| Formula | Symmetry | Case | Theory | Result |
|---|---|---|---|---|
| RuNi₅Cu₂ | No. 187 | at 10 GPa | AM05 | density of states within about 0.2 eV of the Fermi energy 1.617 states/eV per atom; electron spin polarization in an energy window around E_F -62.36 %; largest on-site spin moment 0.614 Bohr magnetons |
| MnCo₂Ni₈ | No. 12 | - | PBEsol+DMFT | largest persistent d-electron local moment in the paramagnet 3.354 Bohr magnetons; largest instantaneous d-shell magnetic moment 3.555 Bohr magnetons |
| C₂N₂O₆S₂ | No. 15 | at 1.5 GPa | r²SCAN+D3(BJ) | electron band mass 3.44 m₀ |
| manganese tetraboride | No. 71 | - | OFR2 | net magnetic moment μ 0.12 μB per atom |